## PdCoLaSb2 [P4/nmm], (110) slab, 6.8 Å slab
vdW-DF2 results
near-Fermi-level density of states (DOS, window half-width ≈ 0.2 eV): 0.874 states/eV per atom

## YCo4Sn6 [I-42m], (001) surface, 9.3 Å film
r²SCAN results
near-Fermi-level density of states (DOS, window half-width ≈ 0.2 eV): 0.649 states/eV per atom

## ordered Sn0.8Ge0.2S0.8Se1.2 [Cm], two-dimensional crystal, N = 2 layers
MS0 results
ionization potential: 6.26 eV

## ZnSr2PAs [P2_1/m], (100) slab, 7.0 Å slab
HSE results
nearest-neighbor distance averaged over all atoms: 2.621 Å
z_max − z_min of the slab's atomic positions: 5.082 Å
minimum nearest-neighbour distance: 2.310 Å